Computed values

Mg2SnGeN4 in I-4 by PBEsol-1/2 → direct–fundamental bandgap difference ΔE$_g$ (PBEsol-1/2) 0.00 eV